Simulation summary

Rb2TiBrCl5 (I4mm)
functional: hybrid DFT (HSE06)
lattice parameter along the a axis: 7.236 Å
lattice constant c: 10.27 Å
ρ: 2.939 g/cc
avg. NN distance r_NN: 2.642 Å
minimum first-shell distance around Ti: 2.332 Å
longest Ti bond length in the first coordination shell: 2.532 Å